| Formula | Space group | System | Functional | Remark | Result |
|---|---|---|---|---|---|
| ScAl7N8 | Cm, No. 8 | Al-site Ti, atomically ordered alloy, substitution at the 2a Wyckoff site, 4 neighbouring N atoms, average site–N distance 1.91 Å | HSE06 | - | minimum Ti–N interatomic distance in charge state +1 1.88 Å; off-center distance of the Ti dopant, charge state +1 0.04 Å; minimum Ti–N interatomic distance in charge state 0 1.97 Å; off-center distance of the Ti dopant, charge state 0 0.15 Å; minimum Ti–N interatomic distance in charge state -1 2.01 Å; off-center distance of the Ti dopant, charge state -1 0.20 Å |
| YAl3N4 | Cm, No. 8 | Al-site Ti, atomically ordered alloy, substitution at the 2a Wyckoff site, 4 neighbouring N atoms, average site–N distance 1.95 Å | r2SCAN | this charge state isn't settled | minimum Ti–N interatomic distance in charge state 0 1.96 Å; off-center distance of the Ti dopant, charge state 0 0.11 Å |
| InAl7N8 | Cm, No. 8 | Ti interstitial, ordered alloy | r2SCAN | - | minimum Ti–N interatomic distance in charge state +4 1.86 Å; minimum Ti–N interatomic distance in charge state +3 1.89 Å; minimum Ti–N interatomic distance in charge state +2 2.06 Å; minimum Ti–N interatomic distance in charge state +1 2.19 Å |
| InN | - | Ti interstitial | HSE06 | - | minimum Ti–N interatomic distance in charge state +4 1.88 Å |
| GaN | - | Ti interstitial | HSE06 | - | minimum Ti–N interatomic distance in charge state +4 1.89 Å; minimum Ti–N interatomic distance in charge state +3 1.83 Å; minimum Ti–N interatomic distance in charge state +2 2.09 Å; minimum Ti–N interatomic distance in charge state +1 2.14 Å |
| beta-Si3N4 | P63/m, No. 176 | Si-site Ti | r2SCAN | - | minimum Ti–N interatomic distance in charge state 0 1.88 Å; off-center distance of the Ti dopant, charge state 0 0.08 Å; minimum Ti–N interatomic distance in charge state -1 1.93 Å; off-center distance of the Ti dopant, charge state -1 0.20 Å |
| GaAl7N8 | Cm | Ti on Ga's site, an ordered alloy | DD-RSH-CAM | - | minimum Ti–N interatomic distance in charge state +1 1.90 Å; off-center distance of the Ti dopant, charge state +1 0.03 Å; minimum Ti–N interatomic distance in charge state 0 1.96 Å; off-center distance of the Ti dopant, charge state 0 0.10 Å; minimum Ti–N interatomic distance in charge state -1 2.08 Å; off-center distance of the Ti dopant, charge state -1 0.15 Å |